Q: What does r²SCAN give for Zn₄RhSc in F4̄3m (-1.2% uniaxial strain along [001]) (remark: doubtful)?
A: The average ε∞ is 27.10 and the polarization-averaged long-wavelength refractive index is 5.206.

Task: estimate the WC result for AlHCl in I4/mmm.
Answer: mean atomic volume 22.4 A^3/atom

Q: What does LDA give for Ge₄PbC₃ in P3m1?
A: The lowest zone-centre optic mode frequency (negative when imaginary) is 58.11 cm^-1.

Task: estimate the SCAN0 result for Hg₅Mg₂S₇ in R3m.
Answer: calculated lowest direct band-gap energy E_dir 1.749 eV

Task: estimate the MACE-MPA-0 (machine-learned potential) result for In₃SbSe₂ in I4/mmm.
Answer: mean atomic volume 26.8 A^3/atom

Q: What does HLE17 give for V2SnPtS8 in P3m1?
A: The magnetization M is 0.17 μB/atom.

Q: What does HISS+SOC give for CaZrO3 in Cmcm?
A: The hole effective mass (harmonic mean over directions) is 0.941 m₀, the arithmetic mean of the Voigt and Reuss shear moduli is 72.27 GPa, the isotropic Young's modulus in the Voigt–Reuss–Hill (VRH) scheme is 187.2 GPa, the ν (Hill average) is 0.295, the aggregate compressional wave velocity VP is 7.232 km s⁻¹ and the polycrystalline transverse sound velocity is 3.898 km s⁻¹.
In the lab, CaZrO3 (Pnma) shows a Young's modulus of 180 GPa (ceramic).

Q: What does HSE06 give for Mn₃CoB₂ in Fmm2 (remark: doubtful)?
A: The mean atomic volume is 10.4 A^3/atom.